{"compound": "hexagonal Sc", "space_group": "P6₃/mmc", "system": "CTB on (10-12)", "method": "DFT (r2SCAN)", "remark": "not checked against measurements", "planar fault energy [mJ/m²]": 148}
{"compound": "alpha-quartz SiO2", "space_group": "P3221", "system": "interstitial O next to interstitial O, charge +1, spin 1/2, about C2 symmetry, nucleus: O with 2 Si at 1.62 to 1.63 Å, 2.57 Å from the atom with the most spin, mean of 2 alike", "method": "PBEsol on HSE06 geometries", "Fermi contact hyperfine coupling a_iso of ¹⁷O [MHz]": -8.43, "axial component of the ¹⁷O hyperfine tensor, (A∥ − A_iso)/2 [MHz]": -3.30, "oxygen-17 quadrupole coupling constant (QCC) [MHz]": -5.30, "local spin population from Voronoi analysis [electrons]": 0.019}
{"compound": "clean W(110) surface", "system": "Si atom (bonded to H and 3 Cl) of intact adsorbed SiHCl3, adsorption density 0.88 nm⁻²", "method": "PBEsol ΔSCF on r2SCAN+rVV10 geometries", "remark": "its lab check passed, but had no case like this; at best metastable, as a reacted form is lower", "EB(Si 2p3/2) (EF = 0, calibrated to one experimental line) [eV]": 102.77}
{"compound": "polar Pca2_1 Hf₀.₅Zr₀.₅O₂(001) slab between the Ti faces of two TiN(111) electrodes shorted together", "system": "8 cation planes thick, ordered alloy, rock-salt TiN strained to fit the film, abrupt single-domain model, polarization counted from cubic fluorite, with 1 O added for each outermost cation at its top interface, at the bottom electrode", "method": "LDA on r2SCAN+rVV10 geometries", "remark": "the same calculation in r2SCAN+rVV10 missed its lab check; a band edge is near the Fermi level in r2SCAN+rVV10, so carriers may spill into the film; includes any change in the interface's bonding", "switching-induced shift of the electron injection barrier (P away from minus toward the electrode) [eV]": 0.35}
{"compound": "gaseous Ga(OAc)", "system": "name: (acetato)gallium", "method": "B2GP-PLYP-D3(BJ)//ωB97X-D3(BJ)", "remark": "not checked against measurements; more diffuse functions might bind the anion more; the ion is at best metastable", "adiabatic electron affinity [eV]": -0.02, "anion VDE [eV]": 0.15}
{"compound": "Ti₃SiC₂ MAX phase", "system": "cell and coordinates from the r²SCAN meta-GGA", "method": "HSE06 + Boltzmann transport with a constant relaxation time", "remark": "the same calculation in r2SCAN missed its lab check on Hall coefficients for a constant mean free path", "ordinary low-field Hall coefficient RH for B ∥ a at 295 K (negative for electrons) [×10⁻¹⁰ m³/C]": -6.48, "295 K low-field ordinary Hall coefficient (B along c, electrons negative, holes positive) [×10⁻¹⁰ m³/C]": 0.503, "295 K ordinary Hall coeff. (low field, avg. over directions, − for electrons, + for holes) [×10⁻¹⁰ m³/C]": -4.16}
{"compound": "amorphous In-Ga-Zn oxide (In:Ga:Zn = 1:1:4)", "system": "O atom (bonded to 1 In, 1 Ga and 1 Zn; 2.81 Å from the defect) at interstitial H (charge -1; as H on metal; nearest metals Ga at 1.6 Å, In at 2.2 Å, Zn at 2.5 Å, In at 3.4 Å and Ga at 3.5 Å)", "method": "DFT (r2SCAN)", "remark": "not checked against measurements; a learned potential made the glass; usually not the lowest form at this charge; includes a lasting rearrangement of the glass; without the cell's charged background, about 0.2 eV higher per unit of positive charge; with the core hole its sign may differ", "initial-state contribution to the O 1s binding energy shift from the average over O atoms in the defect-free film [eV]": -0.28, "initial-state ΔBE(O 1s) vs. the same atom without the defect [eV]": 0.04}
{"compound": "Mo3Si", "space_group": "Pm-3n", "system": "Ti on Mo's site", "method": "r2SCAN + defect scattering theory", "remark": "not checked against measurements", "Δρ0/c in the dilute limit [μΩ cm per at.%]": 3.36}
{"compound": "amorphous Al2O3 with 7.2 OH per nm²", "system": "tetrakis(dimethylamido)hafnium adsorbed on a full inhibitor layer of bis(dimethylamino)dimethylsilane (bound by SiMe2(NMe2)2 + H* → SiC4H12N* + C2H7N; 1.8 per nm²), less one molecule per cell,, 1.11 nm² cell", "method": "transition-state theory on rev-vdW-DF2//r2SCAN+rVV10", "remark": "not checked against measurements; crowded by its periodic images; one patch of a glass that a learned potential made; the slab has a lower form; with estimated vibrations", "Arrhenius activation energy for molecular desorption (250 °C) [eV]": 1.15, "log10 of the first-order rate constant for molecular desorption in s⁻¹ at 150 °C": 8.5, "log10 of the first-order rate constant for molecular desorption in s⁻¹ at 250 °C": 11.2, "log10 of the first-order rate constant for molecular desorption in s⁻¹ at 350 °C": 12.9}
{"compound": "gas-phase reaction MoCl4(PMe3)2 + H2 → MoHCl3(PMe3)2 + HCl", "method": "transition-state theory on ωB97M(2)//PBE0-D3(BJ)", "remark": "not checked against measurements; oxidative addition wasn't searched", "log10 of the reaction frequency per molecule (s⁻¹) in 100 Pa of co-reactant at 200 °C": -8.0, "log10 of the reaction frequency per molecule (s⁻¹) in 100 Pa of co-reactant at 300 °C": -6.0, "log10 of the reaction frequency per molecule (s⁻¹) in 100 Pa of co-reactant at 400 °C": -4.5}
{"compound": "oxygen vacancy in 2:1:1 amorphous In-Ga-Zn oxide (In:Ga:Zn cation ratio)", "system": "171-atom cell, configuration 2", "method": "HISS", "remark": "a learned potential made the glass; not checked against measurements; corrected for the glass's own relaxation", "activation energy for long-range migration out of the deepest trap site, charge +2 [eV]": 1.04}
{"compound": "an intermediate of the gas-phase ligand exchange NbF5 + TiCl4 → NbClF4 + TiCl3F", "system": "singlet, with both the old and the new bonds", "method": "ωB97M-V//ωB97X-D3(BJ)", "remark": "not checked against measurements", "298 K enthalpy referenced to the isolated reactants [kJ/mol]": -36.4}
{"compound": "Si-I", "system": "Liᵢ-In_{Si} complex, ground-state configuration in each charge state", "method": "hybrid DFT (HSE06)", "lowest eigenvalue of the elastic dipole tensor in charge state 0 (positive for lattice expansion) [eV]": 9.4, "intermediate eigenvalue of the elastic dipole tensor in charge state 0 (positive for lattice expansion) [eV]": 9.4, "largest eigenvalue of the defect force-dipole tensor at charge 0 (positive when the defect expands the lattice) [eV]": 11.8}
{"compound": "disordered RuO2 layer on Ru(0001), with 3.8 OH per nm² (a model of ruthenium's native oxide)", "system": "reaction RuO4 → RuO3* + O*, 1.57 nm² cell, gas at 10 Pa", "method": "transition-state theory on r2SCAN+rVV10", "remark": "this method missed its lab check on sticking probabilities; a structure isn't fully relaxed; includes a rearrangement of the surface; its electronic state is in doubt; one patch of a glass that a learned potential made; with estimated vibrations", "log10 of the attempt frequency for reaction from the adsorbed state in s⁻¹ at 250 °C": 13.6, "log10 of the forward rate constant from the adsorbed state (s⁻¹) at 250 °C": 5.8}
{"compound": "wurtzite GaN with Sc on 33.3% of the cation sites", "system": "(0001) film at +2% biaxial strain, one quasi-random Ga32Sc16N48 cell, lowest unconstrained path found for polarization reversal in 48 formula units", "method": "DFT (r2SCAN)", "remark": "not checked against measurements", "ferroelectric switching barrier [meV per formula unit]": 73.3}
{"compound": "bare Cu(111) versus methylated amorphous SiO2 (a model of SiOCH), with 2.8 Si-CH3 and 1.4 OH per nm²", "system": "initial uptake of TaCl5 after the inhibitor (dimethylamino)trimethylsilane (100 Pa; a layer with a one-molecule gap in each cell wherever it stays, which leaves SiOCH with none), precursor at 10 Pa", "method": "transition-state theory on optB88-vdW//r2SCAN+rVV10 (no better than guessing on published processes)", "remark": "r2SCAN+rVV10 missed its lab check on sticking probabilities; first steps on ideal surfaces, not a film's selectivity; one patch of a glass that a learned potential made; the limits are for a further step that takes 1 s or no time; the slab may have a lower form; this approach missed its lab check on selectivity", "lower bound on the orders of magnitude by which uptake is faster on Cu(111) than on SiOCH at 250 °C": -4.2, "lower bound on the orders of magnitude by which uptake is faster on Cu(111) than on SiOCH at 400 °C": -6.0, "lower bound on the orders of magnitude by which uptake is faster on Cu(111) than on SiOCH at 550 °C": -7.1, "upper bound on log10 of the uptake-rate ratio, Cu(111) to SiOCH, at 250 °C": 0.6, "upper bound on log10 of the uptake-rate ratio, Cu(111) to SiOCH, at 400 °C": 1.3, "upper bound on log10 of the uptake-rate ratio, Cu(111) to SiOCH, at 550 °C": 1.6}
{"compound": "homogeneous gas-phase addition reaction Rh(acac)(1,5-COD) + SiH₂Cl₂ → RhH(SiHCl₂)(acac)(1,5-COD)", "system": "acac: acetylacetonate, cod: 1,5-cyclooctadiene", "method": "transition-state theory with Eckart tunneling on ωB97M-V//ωB97X-D3(BJ)", "remark": "this method missed its lab check on rates; may be far slower at low pressure", "high-pressure-limit log₁₀(reaction efficiency per collision) at 100 °C": -7.4, "high-pressure-limit log₁₀(reaction efficiency per collision) at 200 °C": -7.2, "high-pressure-limit log₁₀(reaction efficiency per collision) at 300 °C": -7.1, "high-pressure-limit log₁₀(reaction efficiency per collision) at 400 °C": -7.0}
{"compound": "aqueous-phase reaction of HCl with GeH₂(GeH₃)–OH (germanium cluster model) that breaks the Ge–O bond", "system": "with 3 extra water molecules treated explicitly, 1 mol L⁻¹ preassembled etchant, via an associative pathway", "method": "ωB97M-V/C-PCM//B3LYP-D4", "remark": "this method missed its lab check", "reactant-complex free energy at 25 °C, referenced to the free reactants [kJ/mol]": 11.7, "relative Gibbs free energy of TS1 (Ge-Cl bond forming and 2 H transfers, 25 °C, separated reactants set to zero) [kJ/mol]": 25.0, "ΔG(separated reactants → intermediate adduct) at 25 °C [kJ/mol]": -11.1, "G(product complex) − G(separated reactants) at 25 °C [kJ/mol]": -10.8}
{"compound": "dissociative electron capture by Al(O₂CH)₃ in the gas phase giving Al(O₂CH)₂ + O₂CH⁻", "method": "r2SCAN-D4//ωB97X-D3(BJ)", "remark": "not checked against measurements", "thermochemical threshold at 0 K [eV]": 2.45}
{"compound": "Ge dangling bond backed by two Si and one Ge near the interface of SiO₂ on relaxed Si₀.₅Ge₀.₅(001)", "system": "0.5 Å into the Si0.5Ge0.5 from interface 2, Fermi level at the VBM of Si0.5Ge0.5, against H2 molecules", "method": "hybrid DFT (HSE06)", "remark": "one site in one model; not checked against measurements", "defect formation energy at charge +1, measured from the H-passivated configuration of the site [eV]": 1.50, "defect formation energy at charge 0, measured from the H-passivated configuration of the site [eV]": 1.02, "defect formation energy at charge -1, measured from the H-passivated configuration of the site [eV]": 1.16}
{"compound": "gaseous Ni(dmamp)⁺", "system": "cation of: (1-dimethylamino-2-methyl-2-propoxo)nickel", "method": "ωB97M-V//ωB97X-D3(BJ)", "multiplicity of the most stable spin state": 3}
{"compound": "3-atom Ti cluster on a single sheet of h-BN", "system": "most stable configuration found, no reaction with the surface", "method": "rev-vdW-DF2", "remark": "the same calculation in r2SCAN+rVV10 missed its lab check; a cluster changed between flat and heaped in this method", "−E_form per atom of the adsorbed cluster, relative to isolated adatoms (positive = stable) [eV]": 1.94, "adatom detachment energy (one atom, final state an isolated adatom) [eV]": 3.45, "per-atom energy with the bulk metal as zero [eV]": 2.52, "cluster binding energy per atom with respect to atoms in vacuum (> 0 if bound) [eV]": 2.86}
{"compound": "(31-42) twin boundary in hcp titanium", "method": "DFT (r2SCAN)", "remark": "not checked against measurements; r2SCAN puts another bulk phase lower; may depend on the cell's size; the boundary is a wide layer", "ideal work of separation [J/m2]": 3.44}
{"compound": "Y/Ta co-doped tetragonal ZrO₂ (P42/nmc) with 6.25% Y and 6.25% Ta on the cation sites", "system": "lattice-matched to the polar phase's (001) plane under 0% biaxial strain, own minimum-energy orientation, cation disorder from a single Zr₂₈Y₂Ta₂O₆₄ SQS", "method": "r2SCAN+rVV10", "average Bader charge of Y [e]": 2.27, "average Bader charge of Zr [e]": 2.69, "average Bader charge of Ta [e]": 3.01, "average Bader charge of O [e]": -1.34}